First-principles data

tetragonal BTO (#99), Ir replacing Ti; HSE06 (remark: the perfect host is probably unstable at 0 K); shortest Ir–O bond length, q = 0: 1.99 Å; Ir off-site displacement, q = 0: 0.15 Å; shortest Ir–O bond length, q = -1: 2.07 Å; Ir off-site displacement, q = -1: 0.16 Å
MgZnO2 (#26), Ir replacing Zn, atomically ordered alloy; DD-RSH-CAM; shortest Ir–O bond length, q = 0: 2.13 Å; Ir off-site displacement, q = 0: 0.03 Å; shortest Ir–O bond length, q = -1: 1.94 Å; Ir off-site displacement, q = -1: 0.58 Å